Ti3MoN2 (1 0 0) (C2/m, no. 12), 8.5 Å thick by HSEsol (remark: doubtful: it includes the strain energy of another functional's geometry) -> surface energy 1.98 J/m2
Pt4CuSn (C2/m), (100) surface, 8.8 Å film by PBEsol -> surface energy 1.55 J/m2
In2Ga2AlSb5 (1 0 0) (I-4m2, no. 119), 6.7 Å thick by HSE06 -> surface energy 0.52 J/m2
SrMg6La5 (0 0 1) (Immm, no. 71), 8.4 Å thick by r2SCAN+SOC (remark: doubtful: it includes the strain energy of another functional's geometry) -> surface energy 0.84 J/m2
Sr5Au4Ge (1 1 0) (P4/mmm, no. 123), 10.6 Å thick by PBEsol -> surface energy 0.58 J/m2
Mg2RhAu (1 1 0) (Fm-3m, no. 225), 6.7 Å thick by r2SCAN -> surface energy 1.25 J/m2
Na2PdH6 (1 1 1) (Fm-3m, no. 225), 16.7 Å thick by r2SCAN+rVV10 -> surface energy 0.29 J/m2
NbV6Mo2 (0 0 1) (C2/m, no. 12), 8.7 Å thick by r2SCAN+D3(BJ)-ATM+SOC -> surface energy 3.22 J/m2
PtAu (1 0 0) (Cmmm, no. 65), 6.9 Å thick by HSE06 (remark: doubtful: it includes the strain energy of another functional's geometry) -> surface energy 1.71 J/m2
TiTa2Ru4Al (1 1 0) (P4/mmm, no. 123), 6.6 Å thick by HSEsol (remark: doubtful: it includes the strain energy of another functional's geometry) -> surface energy 2.89 J/m2
InGa4As2Sb3 (11-20) (R3m, no. 160), 4.3 Å thick by r2SCAN -> surface energy 0.45 J/m2
Rb2NaAs (11-20) (P63/mmc, no. 194), 10.8 Å thick by r2SCAN+D4 (remark: doubtful: it includes the strain energy of another functional's geometry) -> surface energy 0.32 J/m2